| Compound | Space group | System | Functional | Remark | Result |
|---|---|---|---|---|---|
| the reaction 3 WO2Cl2(g) + 2 CH3CH2I(g) → W(s) + 2 WOCl3(g) + 4 CO(g) + 4 H2(g) + 2 HI(g) | - | - | rev-vdW-DF2 | this method missed its lab check, putting depositions too far uphill | E_elec(products) − E_elec(reactants) 10.44 eV; free energy change of the reaction at 200 °C, 1 bar of each gas 4.59 eV; free energy change of the reaction at 300 °C, 1 bar of each gas 3.61 eV; free energy change of the reaction at 400 °C, 1 bar of each gas 2.63 eV |
| ordered Hf0.5Zr0.5O2 | Pc | (F_O–La_Zr) defect complex, polar orthorhombic phase, Hf and Zr in alternate (001) planes, charge +1, spin 1/2, on the O site with 2 Hf and 1 Zr at a mean 2.11 Å, about C1 symmetry, nucleus: La with 7 O at 2.29 to 2.94 Å and 1 F at 2.47 Å, part of the defect, 2.32 Å from the atom with the most spin | HSE06 hybrid DFT | a lower, rearranged state exists; the isotropic part lacks core polarization | ¹³⁹La A-tensor principal component (smallest in magnitude) 60.2 MHz; middle eigenvalue of the ¹³⁹La hyperfine interaction tensor (ordered by absolute value) 61.1 MHz; eigenvalue of the ¹³⁹La hyperfine interaction tensor with the largest absolute value 206 MHz |
| Mn(C3H2O4)(OH)(H2O)3⁻ (aq) | - | trigonal bipyramidal, sextet, ligand bound by 1 carboxyl O; ligand, in any protonation state: malonate | B3LYP-D4/C-PCM with no outer waters | - | harmonic wavenumber of the highest-frequency mode 3832 cm^-1 |
| amorphous Ga-Zn oxide (Ga:Zn = 2:1) | - | Ga atom (bonded to 4 O; 2.13 Å from the defect) at an O vacancy (charge +2; the missing O was bonded to 2 Ga and 1 Zn; nearest metals Zn at 1.8 Å, Ga at 2.1 Å, Ga at 2.6 Å, Zn at 3.0 Å and Ga at 3.3 Å) | LAK on r2SCAN geometries | such values missed their lab check; a learned potential made the glass | quadrupole interaction constant C_Q of the ⁷¹Ga nucleus 17.6 MHz |
| surface step Co(CO)3(NO)(ads) → Co(CO)2(NO)(ads) + CO(ads) on Al/Co-terminated CoAl(110) with a preadsorbed C2H5 coverage of 3.3 nm⁻² | - | in-plane cell area 0.91 nm² | rev-vdW-DF2 | the saddle has no imaginary mode on a rigid slab; further bonds break past the saddle | dTS(Co-C), breaking bond 2.33 Å; q_Bader(ads) at the TS -2.23 e; E_ZPE(TS) − E_ZPE(IS) -0.01 eV |
| tetragonal Ru2Al3 | I4/mmm | free-standing 0.63 nm diameter [100] nanowire, 7 atoms/cell, cell formula Al4Ru3 | PBEsol on rescaled r2SCAN geometries | this method missed its lab check on elements' work functions | workfunction ϕ 3.93 eV |
| Li interstitial in a-TaC | - | atom relaxed after insertion at the largest voids, unweighted mean over sites | RPBE on r2SCAN geometries | the same calculation in r2SCAN missed its lab check; a learned potential made the glass; the glass settled further at some sites; an estimate, as the glass settled further at some sites; single hops understate the barrier to diffusion | E_sol at the saddle point of the easiest hop, referenced to bulk Li 0.73 eV |
| monoclinic HfO2 | - | (Nb_Hf–Si_Hf) defect complex, spin-polarized, total moment 1 μB at charge state +2 and 0 μB at charge state +1 | r2SCAN meta-GGA | the same atoms are lower as another defect; one charge would lose its carrier to a band; from an extrapolated curve; such barriers missed their lab check, and real ones can be far lower | classical barrier to electron trapping by the defect in charge state +2, from configuration-coordinate curves 1.90 eV |